DFT results

r²SCAN gives trigonal Rb2GeF6 (gap: own, wavelength: 589, thickness: 500) a birefringence at 589 nm of 0.011 and a Abbe number of 89.5.